crystal, space group, case, functional, remark, result
TiB2, P6/mmm, Re(i) migration, DFT-r2SCAN, not checked against measurements; may not be converged with the cell's size, "formation energy of the highest transition state for Re migration, referenced to bulk Re 13.72 eV"
beta-Ga2O3, C2/m, "Fe on Ga's site next to Sn on Ga's site, in its lowest form at each charge", DFT-r2SCAN, not checked against measurements, "relaxation volume of the defect with charge +1, electron chemical potential at the VBM 8.1 Å^3; Ω_rel for q = +1 with E_F at the conduction-band minimum 15.3 Å^3"
"amorphous mixed oxide of indium, gallium and zinc in the atomic proportions 3:2:1", -, "H atom (neighbours Zn at 1.85 Å (which has 4 O), In at 1.87 Å (4 O); nearest O at 2.51 and 2.54 Å) at interstitial H (charge -1; as H on metal; nearest metals Zn at 1.8 Å, In at 1.9 Å, Ga at 2.6 Å, Ga at 3.0 Å and In at 3.0 Å)", DFT-r2SCAN, "such values missed their lab check, which had only other elements; a learned potential made the glass; usually not the lowest form at this charge", electric quadrupole coupling constant C_Q of the ²H nucleus 0.039 MHz; quadrupolar asymmetry parameter η_Q 0.31
NbC, Fm-3m, substitutional Cd on the C site, optB86b-vdW on r2SCAN geometries, not checked against measurements, "Cd impurity formation energy, referenced to bulk Cd and diamond 5.93 eV"
"initially bare α-Al2O3(1-102), after replacing 8.2 O per nm² by 2 F each", -, 1.22 nm² cell, r2SCAN+rVV10, "a rebuilt layer, which a real surface needn't reach; from a provisional projection", "initial mean ICOHP of intact Al–O backbonds, surface Al later bonded to 2 added F -4.79 eV; ICOHP_avg,after of retained Al–O back bonds for surface Al coordinated by 2 added F -4.72 eV"
an extra Mn atom in hydrogenated amorphous silicon carbonitride (SiCN:H) with 39% H, -, "charge +2, mean over cells' lowest sites", DFT-r2SCAN, this method missed its lab check; the glass is a bond-switching model, shortest interatomic distance from Mn 2.01 angstrom
Re substituted at the W position in non-crystalline WSi2, -, "mean across local environments, one per site", PBEsol on r2SCAN geometries, not checked against measurements; a learned potential made the glass; sites were chosen for an easy hop of the host's atom, binding energy to a neighboring W vacancy (positive = attractive) 0.17 eV; activation barrier for a jump into an adjacent vacant W site 2.41 eV; relative activation energy for vacancy hopping vs W (barrier difference less binding) -0.11 eV
W on Ga's site with added H near the interface of amorphous HfO2 on amorphous InGaZnO4, -, 1.4 Å into the amorphous InGaZnO4 from interface 1, DFT-r2SCAN, one site in one model; this method missed its lab check, "O-H bond distance, charge state +4 0.973 angstrom; ω_e of the O-H stretch, charge state +4 3615 cm-1; anharmonic oxygen-hydrogen stretching wavenumber, charge +4 3415 cm-1; harmonic ν̃(O–D) for defect charge +4 2632 cm-1; ν_anh(O-D), charge +4 2526 cm-1"
CuAu-I ordered InGaAs2, P-4m2, "S on As's site next to a vacancy of In, In and Ga in alternate (001) planes (the real alloy is mostly random), charge -2, Cs symmetry, local vibrational mode: the only one", HSE06 at r2SCAN's lattice, may lie within the host's longitudinal optical band, harmonic wavenumber for a supercell of 64 lattice sites with single-k-point sampling 286 cm-1
additional Rh atom in organosilicate glass (SiCOH) containing one CH3 group for every three Si, -, Fermi level in the centre of the gap, DFT-r2SCAN, not checked against measurements; the glass is a bond-switching model, preferred charge state 0.00 e
3C-SiC, F-43m, "Be on Si's site, 3C polytype, charge 0, spin 1, about C2v symmetry, nucleus: C with 3 Si at 1.87 Å and 1 Be at 2.11 Å, with the most spin, mean of 2 alike", DFT-HSE06, -, ¹³C isotropic hyperfine parameter a_iso 29.4 MHz; axial component b of the carbon-13 hyperfine tensor (A∥ = a + 2b) 22.0 MHz; spin-up minus spin-down electron count in the atom's Voronoi cell 0.484 electrons; atomic s spin population ρ_s (PAW sphere) 0.017 electrons; spin-up minus spin-down p occupation in the atom's PAW sphere 0.260 electrons
InSb, -, substitutional vanadium on the In site, r2SCAN+rVV10, -, QTAIM charge of the V atom with the defect in the 0 charge state 1.05 e
Hf0.5Zr0.5O2 in the tetragonal P42/nmc phase with 3.12% aluminum and 3.12% phosphorus substitution on the cation sublattice, -, "zero stress, one Hf15Zr15AlPO64 special quasirandom structure (SQS)", DFT-PBEsol, "not checked against measurements; the tetragonal cell is distorted, and is tetragonal only on average", calculated bandgap energy (counting any defect levels) 4.09 eV
amorphous InGaZnO4 with a surface OH density of 6.9 nm⁻², -, "band of the antisymmetric Mo-O stretch of O bonded to Mo (one mode per cell) at the reacting site before the step O-H* + O-MoO2Cl* → (O)2MoO2* + HCl (earlier: MoO2Cl2 binds at O-H and loses Cl as HCl), in-plane cell area of 1.2 nm²", r2SCAN+rVV10, "such values missed their lab check in r2SCAN+rVV10; one small patch, and a learned potential made the glass", harmonic frequency ω 936 cm-1; harmonic frequency ω of the deuterated analog (D for H) 933 cm-1
In replacing P near the interface between pseudomorphic In0.5Ga0.5As and the InP(001) substrate, -, "d = 8.1 Å from interface 1 into InP, NN: 4 In", DFT-HSE06, one site in one model; this method missed its lab check, defect level above the In0.5Ga0.5As VBM for a change of charge from +1 to 0 with atoms frozen in the initial-state geometry 0.41 eV; E_relax after vertical transition (+1 → 0) 0.26 eV; defect level above the In0.5Ga0.5As VBM for a change of charge from 0 to +1 with atoms frozen in the initial-state geometry -0.08 eV; E_relax after vertical transition (0 → +1) 0.23 eV; ΔQ (+1/0) 3.2 amu^½ Å
MgO, -, "H in an interstitial position adjacent to substitutional Al on the Mg site, charge 0, Cs symmetry, local vibrational mode: the 3rd highest of 4", RPBE at r2SCAN's lattice, -, harmonic wavenumber for a supercell of 78 lattice sites with single-k-point sampling 1513 cm-1